compound & symmetry & system & method & remark & result \\
\hline
RuTiO$_{4}$ & Pmn2$_{1}$ & -2.25% uniaxial strain along [001] & DFT (PBEsol) & doubtful & DOS near E$_{F}$ (about ±0.4 eV) 0.429 states/eV per atom; near-E$_{F}$ spin polarization -4.60 % \\
BaSiSO$_{6}$ & F$\bar{4}$3m & - & MACE-MPA-0 (machine-learned potential) & - & volume 11.1 Å^3/atom \\
IrTe2 & C2/m & +1% biaxial strain in the (001) plane & TPSS & - & DOS near E$_{F}$ (about ±0.2 eV) 0.209 states/eV per atom \\
Sn$_{2}$ScKO$_{6}$ & Pmm2 & +1.5% biaxial strain in the (010) plane, other dimensions held & DFT (PBE) & doubtful & direction-averaged hole mass m$_{h}$ (harmonic mean) 3.323 m0; energy relative to the unstrained structure 3.823 meV/atom \\
ZrSSe & - & sheet & revPBE & doubtful & valence band maximum below the vacuum level 6.50 eV \\
Cr$_{11}$NaO$_{17}$ & R3m & - & PBE+U & - & formation energy -2.17 eV per atom \\
Pb$_{2}$TeS & R$\bar{3}$m & -1.5% biaxial strain in the (0001) plane & PET-OMat-S (machine-learned potential) & - & volume 30.6 Å^3/atom \\
Sn$_{2}$SrCaO$_{6}$ & P4/mmm & - & r2SCAN meta-GGA & - & calculated VBM–CBM gap 2.36 eV \\